First-principles data

* orthorhombic TbErAg₂Se₄ [Cmm2], Zr substituting for Tb: DD-RSH-CAM (remark: further charges may be stable; 4f levels left out) transition level ε(+1/0) measured from the VBM 1.31 eV, transition level ε(+1/0) measured down from the CBM 0.75 eV, transition level ε(0/-1) measured from the VBM 2.05 eV, transition level ε(0/-1) measured down from the CBM 0.01 eV
* Bi4(P2Se6)3 [P-1], N on Se's site, site 2i at 0.3 0.19 0.24: r2SCAN+rVV10 with HSE06 band edges (remark: further charges may be stable) transition level ε(0/-1) measured from the VBM 0.33 eV, transition level ε(0/-1) measured down from the CBM 1.72 eV